Calculated properties

compound & space group & case & theory & remark & net spin moment of the cell [μB] & largest spin moment on one atom [μB] \\
\hline
InAl$_{5}$As$_{6}$ & C2 & neutral indium vacancy, supercell size: 48 atoms & DFT (LDA) & doubtful: the moment doesn't fit the electron count, so bands are partly filled on this k-mesh & 2.542 & 0.458 \\
Cs2InCl5 & I4mm & neutral Cl vacancy (1-fold site), 32-atom cell & DFT-PBEsol & - & 0.997 & 0.315 \\
ordered VSnS$_{1.5}$Se$_{2.5}$ & - & neutral sulfur vacancy (site 1 of 3) in a sheet, supercell size: 36 atoms & DFT-r2SCAN & - & 8 & 1.585 \\
Ga$_{2}$AlN$_{3}$ & P$\bar{4}$m2 & neutral gallium vacancy (site 3 of 3), supercell size: 48 atoms & DFT-PBEsol & - & 3 & 0.509 \\